HSE06 hybrid DFT run on vacant Si site near the interface between a pseudomorphic Si0.5Ge0.5 layer and its Si(001) substrate, 7.5 Å into Si from interface 1, 4-fold Si-coordinated site (remark: one site in one model; this method missed its lab check; includes rebonding) finished: vertical transition level relative to the valence band maximum of Si0.5Ge0.5, q = -1 → -2 = 0.73 eV, Franck-Condon shift in the final state of the -1 → -2 charge transition = 0.37 eV, vertical transition level relative to the valence band maximum of Si0.5Ge0.5, q = -2 → -1 = 0.18 eV, Franck-Condon shift in the final state of the -2 → -1 charge transition = 0.18 eV, configuration coordinate displacement ΔQ for the -1/-2 transition = 6.0 amu^½ Å